When a (110) surface slab of Sn4Cu (approx. thickness 8 Å, In instead of the outermost Sn) is calculated with PBE, the computed band gap is 0.00 eV. When In2PO5 (P-1) is calculated with HSE06, the computed band gap is 3.01 eV. We ran r²SCAN on La2ScAlO6 (R-3) and found that its computed band gap is 4.99 eV. We ran HSE06 on the (11-20) surface plane of ordered In0.2Ga0.6Al0.2P (R3m, #160) (7.8-Å-thick slab) and found that its computed band gap is 2.01 eV.